Simulation summary

PET-OMat-S (machine-learned potential) run on Hf2Mo2C3Si [P3m1, No. 156] finished: c44 = 163.3 GPa, isotropic Poisson ratio (VRH) = 0.259
MACE-MPA-0 (machine-learned potential) run on ScHfTaO6 [P42nm] finished: c44 = 95.97 GPa, isotropic Poisson ratio (VRH) = 0.292, longitudinal sound speed in the polycrystalline material = 6.658 km s⁻¹, speed of sound (shear waves, polycrystal) = 3.608 km s⁻¹, Debye temperature from elastic constants = 518.2 K